Calculated properties

Task: estimate the GGA-PBEsol result for GaAl2As2Sb (space group Imm2) (+2.4% biaxial strain in the (010) plane) (remark: without LO-TO splitting).
Answer: highest-frequency Γ mode without LO–TO splitting 335 cm⁻¹

Q: What does optB88-vdW give for RbReCl6 (space group R-3, #148)?
A: The density of states within about 0.2 eV of the Fermi energy is 0.604 states/eV per atom, the near-EF spin polarization is 99.99 % and the largest local spin magnetic moment μ_spin is 1.536 μ_B.

Task: estimate the DFT-LDA result for SrPt3Cu2 (space group P6/mmm, #191).
Answer: formation energy per atom -0.5 eV atom⁻¹

Task: estimate the HSE06+D3 result for GaCl3 (space group P-1, #2) (1.5 GPa).
Answer: calculated Eg 5.4 eV

Q: What does r2SCANh give for Mg3NbSbO8 (space group R3m)?
A: The calculated Eg is 3.6 eV.

Q: What does PET-MAD-S 1.6 (machine-learned potential) give for K2CdF6 (space group Fm-3m, #225)?
A: The polycrystalline longitudinal sound velocity is 3.174 km/s, the S-wave velocity of the polycrystalline material is 1.764 km/s and the Debye temperature derived from elastic moduli is 233.1 K.

Q: What does r²SCAN give for SrCF (space group C2/m, #12) (remark: without LO-TO splitting)?
A: The highest-frequency Γ mode without LO–TO splitting is 1931 cm⁻¹.

Task: estimate the OFR2 result for ordered HfTa0.5Nb0.5N2 (space group P3m1, #156).
Answer: density of states within about 0.2 eV of the Fermi energy 0.272 states/eV per atom